Simulation summary

Crystal, Theory, Energy relative to the starting structure [eV]
"Si: the Si(001) surface with 2 Ge and 3 H added, structure fbc635", PBEsol, -0.28